Task: estimate the ωB97M-V/C-PCM//B3LYP-D4 with no outer waters result for the addition of C3H6O3 to [WO3(OH)]⁻ in water to give [WO2(C3H4O3)(OH)(H2O)]⁻ (ligand, in any protonation state: L-lactate) (remark: not checked against measurements, and ωB97M-V/SMD's mean absolute error on binding constants is 9.3 log units).
Answer: log K value for the reaction at 25 °C 7.7

Task: estimate the r2SCAN-D4/SMD//B3LYP-D4 with 12 explicit outer waters result for the 1:1 reaction of aqueous [WO3(H2SiO4)(H2O)]²⁻ with dissolved H4SiO4 yielding [WO2(H2SiO4)(H3SiO4)(OH)(H2O)]²⁻ (ligand, in any protonation state: silicate) (remark: not checked against measurements, and ωB97M-V/SMD's mean absolute error on binding constants is 2.5 log units).
Answer: log K value for the reaction at 25 °C 3.4

Task: estimate the ωB97M-V/SMD//B3LYP-D4 with 12 explicit outer waters result for the complexation reaction [Ge(OH)4] + C6H6O3 → [Ge(C6H5O3)(OH)3(H2O)] in water (ligand, in any protonation state: maltolate) (remark: not checked against measurements, and ωB97M-V/SMD's mean absolute error on binding constants is 2.5 log units).
Answer: log K value for the reaction at 25 °C 6.2 and Δ_rG⦵(25 °C) -35.6 kJ mol⁻¹

Q: What does PBE0-D3(BJ)/SMD//B3LYP-D4 with no outer waters give for the aqueous ligand substitution [TeO(C2H3O2)(OH)4]⁻ + C2H4O2 → [TeO(C2H3O2)2(OH)3]⁻ + H2O (ligand, in any protonation state: acetate) (remark: not checked against measurements, and ωB97M-V/SMD's mean absolute error on binding constants is 9.3 log units)?
A: The log K value for the reaction at 25 °C is -3.0.

Q: What does PBE0-D3(BJ)/SMD//B3LYP-D4 with 12 explicit outer waters give for the solution-phase reaction [As(C6H4O2)(OH)4]⁻ + C6H6O2 ⇌ [As(C6H4O2)2(OH)2]⁻ + 2 H2O in water (ligand, in any protonation state: catecholate) (remark: not checked against measurements, and ωB97M-V/SMD's mean absolute error on binding constants is 2.5 log units)?
A: The log K value for the reaction at 25 °C is 6.3.

Q: What does PBE0-D3(BJ)/SMD//B3LYP-D4 with 12 explicit outer waters give for the 1:1 reaction of aqueous [WO4]²⁻ with dissolved C6H5NO2 yielding [WO3(C6H4NO2)(OH)]²⁻ (ligand, in any protonation state: picolinate) (remark: not checked against measurements, and ωB97M-V/SMD's mean absolute error on binding constants is 2.5 log units)?
A: The log K value for the reaction at 25 °C is 0.7.

Q: What does ωB97M-V/SMD//B3LYP-D4 with no outer waters give for the aqueous equilibrium [Hf(OH)4(H2O)2] + C6H13NO4 ⇌ [Hf(C6H10NO4)(OH)(H2O)2] + 3 H2O (ligand, in any protonation state: bicinate) (remark: not checked against measurements, and ωB97M-V/SMD's mean absolute error on binding constants is 9.3 log units)?
A: The log K value for the reaction at 25 °C is 8.7 and the Δ_rG⦵(25 °C) is -49.6 kJ mol⁻¹.